r2SCAN+rVV10 run on Ge(100)-p(2×2) (clean, buckled dimers), surface Ge atom (bonded to 3 Ge, and to F of the adsorbate; 0.5 Å below the adsorbate-free surface's top heavy atom; one of 2 alike) beside the adsorbed product of the step WF5* → WF4* + F* (earlier: WF6 dissociates at its bond to F), surface coverage 0.78 nm⁻² (remark: the product may have lower forms) finished: Ge-Ge bond length (min) = 2.46 Å, maximum Ge–Ge bond length = 2.52 Å, bond length between surface Ge and adsorbate F = 1.76 Å